DFT results

r2SCAN+SOC gives an atomically thin sheet of nickel diselenide a conduction band minimum below the vacuum level of 4.93 eV.